The recoil ejection of TiH from the surface of initially bare TiN(100), then modified (added H: 11.2 per nm²) (kick along the outward normal to the group TiH as a whole, which has 4 Ti-N and 1 Ti-H bonds to the surface and whose Ti lies 2.67 Å below the highest atom, 0.71 nm² cell at 0 K, one trajectory after a recoil of 8.857 eV) was studied in r2SCAN molecular dynamics, where its rise of the TiH (at 8.8 fs) equals 0.510 Å, its rise of the TiH (at 19.24 fs) equals 1.06 Å, its rise of the TiH (at 29.63 fs) equals 1.53 Å, its rise of the TiH (at 43.13 fs) equals 2.03 Å, its rise of the TiH (at 59.63 fs) equals 2.51 Å and its rise of the TiH (at 80.63 fs) equals 3.01 Å.
An ordered monolayer of the alcohol C12H26O (R-OH → RO* + ½ H2, R = dodecyl) on pristine Ag(111) (molecular coverage 4.63 nm⁻², 1 per periodic cell) was studied in rev-vdW-DF2 (remark: not checked against measurements), where its reaction energy per molecule (from the uncoated surface and the gas, negative if favourable) equals -0.70 eV, its reaction energy per area (from the uncoated surface and the gas, negative if favourable) equals -3.3 eV/nm² and its work function of the uncoated surface equals 4.77 eV.
the aqueous cleavage of the Si-Ge bond of Si(GeH3)2(OH)-GeH3 (a cluster model of SiGe) by acid hydrolysis with H3O⁺ (3 further explicit waters, etchant at 1 mol/L, direct path with no adduct) was studied in B3LYP-D4/C-PCM (remark: this method missed its lab check; probably too high, as the hydronium must stay beside the bond; ωB97M-V's barriers for Ge and SiGe are far above those from measured etch rates), where its Gibbs energy rise at 25 °C (between the two points that set ωB97M-V's barrier) equals 147.6 kJ/mol.
Aluminum-site scandium neighboring aluminum-site gallium (ScAl–GaAl) in wurtzite aluminum nitride (P6_3mc, hexagonal) (q = 0) was studied in DFT (r2SCAN) (remark: such values missed their lab check), where its initial-state N 1s binding-energy shift from the perfect crystal (one atom 4.3 Å from the defect's centre) equals 0.29 eV.
C2H4-covered Rh(100) (supercell area of 1.16 nm²) was studied in rev-vdW-DF2, where its mean adsorption energy per adsorbate (negative if bound) (6.0 per nm²) equals -1.14 eV and its mean adsorption energy per adsorbate (negative if bound) (6.9 per nm²) equals -0.93 eV.
Within DFT (r2SCAN), the substitutional Mn-Cl pair (both on Cu sites) in Cu (copper) (Fm-3m, cubic) (d = 4.99 Å vs 5.05 Å on the ideal lattice, 1 host neighbor in common, 108-site cell) is found to have a shortest Cl-Cu distance of 2.49 Å and a displacement of Cl off the lattice site of 0.08 Å.
Cr on Hf's site in monoclinic HfO2 (P21/c) (charge -1, 3 unpaired electrons, no free-carrier scattering, 1e20 defects/cm³) was studied in HSE06 (partly with r2SCAN force constants) + T-matrix and Boltzmann transport (remark: the same calculation in r2SCAN missed its lab check on dopants that give free carriers; leaves out scattering by the defect's spin or reorientation; the host's anharmonic force constants fit less well than usual), where its mean phonon-defect scattering rate from the mass change alone (1.5 THz) equals 0.52 ns⁻¹, its mean phonon-defect scattering rate from the mass change alone (2 THz) equals 1.6 ns⁻¹, its mean phonon-defect scattering rate from the mass change alone (3 THz) equals 10 ns⁻¹, its mean phonon-defect scattering rate from the mass change alone (4 THz) equals 34 ns⁻¹, its mean phonon-defect scattering rate from the mass change alone (6 THz) equals 48 ns⁻¹ and its mean phonon-defect scattering rate from the mass change alone (8 THz) equals 29 ns⁻¹.
Zinc-site phosphorus (PZn) in sphalerite (zinc sulfide) was studied in DD-RSH-CAM, where its distance from the P atom to its nearest neighbour, S (charge -1) equals 2.28 Å, its displacement of the P atom from the lattice site (charge -1) equals 0.87 Å, its distance from the P atom to its nearest neighbour, S (charge -2) equals 2.28 Å, its displacement of the P atom from the lattice site (charge -2) equals 1.44 Å, its distance from the P atom to its nearest neighbour, S (charge -3) equals 2.18 Å and its displacement of the P atom from the lattice site (charge -3) equals 1.83 Å.